{"compound": "HfZrO4", "space_group": "Pc", "system": "C on O's site next to Y on Zr's site, polar orthorhombic phase, Hf and Zr in alternate (001) planes, charge +2, spin 1/2, on the O site with 2 Hf and 2 Zr at a mean 2.19 Å, about C1 symmetry, nucleus: Hf with 6 O at 2.02 to 2.30 Å and 1 C at 2.26 Å, 2.26 Å from the atom with the most spin", "method": "PBEsol on HSE06 geometries", "local spin population from Voronoi analysis [electrons]": 0.077}
{"compound": "anatase TiO₂(101) fluorinated to 5.2 terminal and 5.2 bridging F per nm²", "system": "C atom (bonded to H and 2 O) of intact adsorbed HCOOH, coverage 0.86 per nm²", "method": "r2SCAN+rVV10", "bonded C–H distance [Å]": 1.09, "shortest C–O bond length [Å]": 1.23, "largest bonded C–O distance [Å]": 1.30, "vertical position with respect to the top non-H surface atom prior to adsorption [Å]": 0.9}
{"compound": "beta-Si₃N₄", "system": "Va_N–O_N center, on the N site with 3 Si neighbours at a mean 1.73 Å and the N site with 3 Si neighbours at a mean 1.74 Å, net spin 0 μB at charge 0 and 1 μB at charge -1, in a metastable form at charge -1", "method": "r2SCAN", "remark": "such values missed their lab check", "emission linewidth at 0 K for hole capture by the -1 charge state [eV]": 0.58}
{"compound": "hydroxylated monoclinic HfO2(-111), with 2.3 terminal OH and 2.3 bridging OH per nm²", "system": "band of the O-H stretch of hydrogen-bonded OH bonded to two Hf (one mode per cell) at the reacting site before the step O-H* + AlEt3 → O-AlEt2* + C2H6, 1.3 nm² cell", "method": "rev-vdW-DF2", "mean length of the bonds involved in the stretch [Å]": 1.012}